Simulation summary

V2IrN (R3m) | r²SCAN | elastic stiffness C11: 527 GPa | elastic stiffness C12: 146 GPa | elastic stiffness C13: 212 GPa | elastic stiffness C33: 555 GPa | elastic stiffness C44: 125 GPa | elastic stiffness C14: -18.3 GPa